DFT results

r²SCAN run on Nb3As in P42/n finished: spectral bandwidth of optical hyperbolicity = 0.00 eV, C* = 2, CIE 1976 lightness (L*) = 80, a* = 0.00, yellowness (b*) = 2, lowest plasma energy ħω_p over all polarisations = 1.94 eV
Boltzmann equation in r2SCAN run on SrMg2N2 in P-3m1 finished: ratio of coherence conductivity κc to total lattice thermal conductivity κL at 300 K (BTE with the r2SCAN functional) = 1.79 %, κL,max/κL,min at 300 K (r2SCAN, BTE) = 1.51, minimum over directions of the lattice thermal conductivity κl at 300 K from r2SCAN Boltzmann transport = 7.98 W/m·K, average phonon linewidth-to-frequency ratio at 300 K from the Boltzmann transport equation with r2SCAN = 1.64 %, direction-averaged lattice contribution to the thermal conductivity at 300 K from Boltzmann transport theory at the r2SCAN level = 10.71 W/m·K, direction-averaged κL (r2SCAN, 300 K, 50 nm grains) = 5.6 W/m·K
r2SCANh run on Ca2LaRuO6 in Pc finished: r2SCANh band gap = 2.42 eV, difference between the direct and fundamental band gaps (r2SCANh) = 0.15 eV
ensemble Monte Carlo (on r2SCAN's valleys corrected by HSE06) run on Li2HgSiO4 in Pmn21, bands: hse06, direction: fastest, kelvin: 600, field: 100, length: 50 finished: maximum electron drift velocity (T = 600 K) = 1.701 10⁷ cm/s, field required for 90% of maximum electron velocity at 600 K = 520 kV/cm, field strength at which the electron velocity peaks at 600 K = 740 kV/cm, drop in electron drift velocity from its peak to its value at twice the peak field at 600 K = 26 %, 600 K electron drift velocity under an applied field of 100 kV/cm = 0.39 10⁷ cm/s, average energy per electron at 600 K in an electric field of 100 kV/cm = 0.086 eV